Calculated properties

gaseous NiCl(NH2), name: amidochloronickel | G0W0@ωB97X-D3(BJ)//ωB97X-D3(BJ) (remark: not checked against measurements) | ionization energy of occupied level 1, counted from the highest, degenerate levels grouped 10.2 eV | ionization energy of occupied level 2, counted from the highest, degenerate levels grouped 10.2 eV | ionization energy of occupied level 3, counted from the highest, degenerate levels grouped 10.6 eV | ionization energy of occupied level 4, counted from the highest, degenerate levels grouped 10.9 eV | ionization energy of occupied level 5, counted from the highest, degenerate levels grouped 11.0 eV | ionization energy of occupied level 6, counted from the highest, degenerate levels grouped 11.2 eV
RuTi [Pm-3m], Hf on Ti's site | optB86b-vdW on r2SCAN geometries (remark: not checked against measurements) | dissolution energy of Hf with elemental bulk Hf and Ti as reference states 0.25 eV